surface reaction BHF_ads → BH_ads + F_ads on single-crystal Pt(111) / RPBE//rev-vdW-DF2 (remark: not checked against measurements) / reaction energy at infinite separation of the adsorbed species: 1.06 eV
the reaction Ir(EtCp)(cod)* + H* → Ir(cod)* + EtCpH* on Ir(211), EtCpH: 1-ethylcyclopentadiene, cod: 1,5-cyclooctadiene / optB88-vdW//rev-vdW-DF2 (remark: this method puts whole depositions too far uphill; an adsorbate's ring lies on the surface, and has nearly left its metal) / reaction energy at infinite separation of the adsorbed species: -1.52 eV
Al(CH3)3Cl* + RuCl(CO)3* → Ru(CH3)Cl(CO)3* + Al(CH3)2Cl* step on the (110) surface of RuAl with mixed Al/Ru termination / r2SCAN+rVV10//rev-vdW-DF2 (remark: this method puts whole depositions too far uphill; the slab's lower magnetic state isn't used) / reaction energy at infinite separation of the adsorbed species: -1.19 eV
AlN(10-10) passivated with a single OH on every outermost Al and a single H on every outermost N, etch step *Al + *NH + HF(g) + HF(g) → *Al-F + *NH-H + HF(g) (HF splitting its H-F bond over Al and NH, with a second HF as the proton's relay), 0.93 nm² cell / rev-vdW-DF2//r2SCAN+rVV10 (remark: not checked against measurements; other bonds change too; the surface is metastable, as it has a lower form) / E(separated products) − E(separated reactants): -0.07 eV / relative energy of the adsorbed product state (separated reactants = 0): -0.74 eV / desorption energy E_des of the volatile product: 0.67 eV
(0001)-oriented α-Al2O3 with a hydroxylated surface, 15.3 bridge-bonded OH per nm², reaction O-H* + O-SiH2Cl* → (O)2SiH2* + HCl (later ligand exchange; following O-H* + SiH2Cl2 → O-SiH2Cl* + HCl; the grafted Si is bonded to one O of the surface), 1.37 nm² cell / rev-vdW-DF2//r2SCAN+rVV10 (remark: not checked against measurements) / reaction energy including product desorption, at the best site found: 0.69 eV
α-cristobalite SiO2(101) with a single-silanol density of 4.9 nm⁻², reaction O-GaEt2* + OH → O-GaEt(CH2CH2)* + H2O (hydrogen abstraction by a radical; following O-H* + GaEt3 → O-GaEt2* + C2H6; the grafted Ga is bonded to one O and one OH of the surface), 1.63 nm² cell / rev-vdW-DF2//r2SCAN+rVV10 (remark: not checked against measurements) / E(separated products) − E(separated reactants): -1.11 eV / relative energy of the adsorbed product state before desorption (separated reactants = 0): -1.67 eV / volatile by-product desorption energy: 0.56 eV
ScF3(100) at its fivefold site, ligand transfer F* + AlCl(CH3)2 → Cl* + AlF(CH3)2, which hands Cl to a top Sc atom (originally bonded to 5 F; already with 2 Cl in place of as many F), 1.62 nm² cell / RPBE//r2SCAN+rVV10 (remark: not checked against measurements; other bonds change too) / E_rxn, isolated reactants to isolated products: -0.09 eV / reaction energy with products still adsorbed, relative to the separated reactants: 0.01 eV / ΔE_des of the gaseous product: -0.10 eV
amorphous Ga2O3, reaction Ga-O + HBr → Ga-Br + H-O of one molecule with one Ga-O bond, at one 1.84 Å bond picked as typical, with the attacked Ga bonded to 4 O, and the leaving O to 3 Ga at angles of 114° and 114° to the bond / r2SCAN on r2SCAN+rVV10 geometries (remark: the same calculation in r2SCAN+rVV10 missed its lab check on reaction energies; a learned potential made the glass; other bonds change too; the search is unsure in glasses with a metal; the molecule falls apart with no barrier; the attacked bond doesn't fully break; includes a lasting rearrangement of the glass) / E(product) − E(empty glass) − E(free molecule): 1.73 eV
the reaction Al(CH3)2ClI* → Al(CH3)2Cl* + I* on Al-terminated D023-ZrAl3(110) / rev-vdW-DF2 (remark: this method puts whole depositions too far uphill) / reaction energy at infinite separation of the adsorbed species: -0.58 eV
reaction Al(CH3)* → Al* + CH3* on Al/Cu-terminated θ-CuAl2(101) / RPBE//rev-vdW-DF2 (remark: this method puts whole depositions too far uphill) / reaction energy at infinite separation of the adsorbed species: 0.22 eV
bond-breaking step that turns adsorbed Hf(NH2)F into adsorbed Hf(NH)F plus hydrogen adatom on Hf/N-terminated HfN(100) / rev-vdW-DF2 (remark: this method puts whole depositions too far uphill) / reaction energy at infinite separation of the adsorbed species: -0.28 eV
adsorbed AlCl2I → adsorbed AlCl2 + adsorbed I on η2-CuAl(001) with Al/Cu termination, lattice axes labelled so that b < c < a / rev-vdW-DF2 (remark: this method puts whole depositions too far uphill) / reaction energy at infinite separation of the adsorbed species: -0.01 eV
amorphous SnO2, reaction Sn-O + H2O → Sn-OH + H-O of one molecule with one Sn-O bond, at one 1.93 Å bond picked for a low transition state, with the attacked Sn bonded to 5 O, and the leaving O to 2 Sn at an angle of 128° to the bond / PBE0-D3(BJ) on r2SCAN+rVV10 geometries (remark: the same calculation in r2SCAN+rVV10 missed its lab check on reaction energies; a learned potential made the glass; other bonds change too; the search is unsure in glasses with a metal; the attacked bond doesn't fully break) / E(product) − E(empty glass) − E(free molecule): -1.46 eV
the reaction NH3* → NH2* + H* on Ru(0001) precovered with 2.9 PF3 per nm², 1.02 nm² cell / rev-vdW-DF2 (remark: not checked against measurements) / reaction energy at infinite separation of the adsorbed species: -0.04 eV
MoO2Br* → MoO2* + Br* on the Si-terminated Mo5Si3(110) surface / RPBE//rev-vdW-DF2 (remark: this method puts whole depositions too far uphill) / reaction energy at infinite separation of the adsorbed species: -0.24 eV
CH* decomposition to C* and H* over carbon-covered Rh(211) (5.6 C adatoms per nm²), 1.07 nm² cell / r2SCAN+rVV10//rev-vdW-DF2 (remark: not checked against measurements; the layer rearranges into a lower form than its reference; the layer has a lower arrangement that the search missed; the slab's lower magnetic state isn't used) / reaction energy at infinite separation of the adsorbed species: 0.28 eV